According to PBEsol on HSE06 geometries, a defect pair of a Ga dopant on an Al site and a C dopant on a N site (Ga(Al)–C(N)) in wurtzite aluminum nitride in P6₃mc (charge 0, spin 1/2, about C1 symmetry, nucleus: N with 4 Al at 1.89 to 1.91 Å, 3.02 Å from the atom with the most spin) has an isotropic hyperfine parameter A_iso of ¹⁴N of 3.03 MHz, a nitrogen-14 anisotropic hyperfine parameter (A∥ − a)/2 of 2.52 MHz, a ¹⁴N nuclear quadrupole coupling constant of -0.18 MHz and a site spin magnetisation (Voronoi-cell integration) of 0.048 electrons. According to r2SCAN on HSE06 geometries, a defect pair of a vacancy on the N sublattice and a Be dopant on a B site (V(N)–Be(B)) in c-boron nitride (charge -1, spin 1/2, about Cs symmetry, nucleus: N with 4 B at 1.54 to 1.56 Å, 1.54 Å from the atom with the most spin, mean of 2 alike) (remark: in a test radical the isotropic part was over 25% off the all-electron value) has an isotropic hyperfine parameter A_iso of ¹⁴N of 5.68 MHz and a nitrogen-14 anisotropic hyperfine parameter (A∥ − a)/2 of 1.37 MHz. At the PBEsol on HSE06 geometries level, a defect pair of a Be dopant on a Ga site and an As dopant on a N site (Be(Ga)–As(N)) in wurtzite gallium nitride in P6₃mc (charge 0, spin 1/2, about Cs symmetry, nucleus: N with 1 Be at 1.73 Å and 3 Ga at 1.95 to 1.97 Å, 2.99 Å from the atom with the most spin, mean of 2 alike) shows an isotropic hyperfine parameter A_iso of ¹⁴N of 9.31 MHz, a nitrogen-14 anisotropic hyperfine parameter (A∥ − a)/2 of 3.67 MHz, a ¹⁴N nuclear quadrupole coupling constant of -0.97 MHz and a site spin magnetisation (Voronoi-cell integration) of 0.074 electrons.